Simulation summary

ReMoO₆ (#123)
functional: LDA
energy difference ΔE with respect to the P4212 ordered configuration: -5.167 meV atom⁻¹

W₃Mo (#65)
functional: EAM (force field)
atomic volume: 15.8 Å3/atom